DFT results

compound, symmetry, system, method, remark, surface energy [J m-2], lab value
hcp silver, -, "(0001) facet, d_slab = 7.2 Å", r2SCAN meta-GGA, doubtful: it includes the strain energy of another functional's geometry, 0.9, Ag (Fm-3m): mean surface energy = 1.14 J/m² (crystal-vapour)
InGaAsSb, P3m1, "(11-20) surface, 6.6 Å film", SevenNet-l3i5 (machine-learned potential), -, 0.4, -
Cs2ClBr, R-3m, "(10-10) facet, d_slab = 7.4 Å", DFT (PBEsol), doubtful: it includes the strain energy of another functional's geometry, 0.2, -
Bi4PO4Cl, C2/m, "(010) facet, d_slab = 5.7 Å", MACE-MPA-0+D3(BJ) (machine-learned potential), -, 0.7, -